the reaction CH3N(C)CH3* → CH3N(C)CH2* + H* on Rh(111) by harmonic transition-state theory on r2SCAN+rVV10//rev-vdW-DF2 (remark: the same calculation in rev-vdW-DF2 missed its lab check on barriers; the slab's lower magnetic state isn't used) => log10 kf(200 °C) in s⁻¹ 1.6, log10 kf(300 °C) in s⁻¹ 3.4, log10 kf(400 °C) in s⁻¹ 4.8, log10 of the reverse rate coefficient in s⁻¹ per surface site at 300 °C, for unit coverages of the reacting species 5.9